formation of AlH(CH3)* and CH3* from AlH(CH3)2* on the Al-terminated (110) face of Al3Ta precoated with aluminum at 17.2 at./nm², slab cell with a surface area of 1.4 nm² by harmonic transition-state theory on optB88-vdW//rev-vdW-DF2 (remark: the same calculation in rev-vdW-DF2 missed its lab check on clean surfaces' barriers; the surface itself rearranges; the barrier may be too high, as the path starts above the reactants' lowest state) → log10 of the reverse rate constant in s⁻¹ at 300 °C, per site at unit coverages 9.8